Simulation summary

Compound	Case	Functional	Remark	⁶⁷Zn quadrupole coupling C_Q (eQV_zz/h) [MHz]
amorphous InGaZnO4	Zn atom (bonded to 5 O; 2.69 Å from the defect) at interstitial H (charge +1; as a hydroxyl; nearest metals Ga at 2.4 Å, Zn at 2.5 Å, Zn at 2.7 Å, Zn at 2.8 Å and Ga at 3.0 Å)	HSE06 on r²SCAN geometries	such values missed their lab check; a learned potential made the glass	-17.5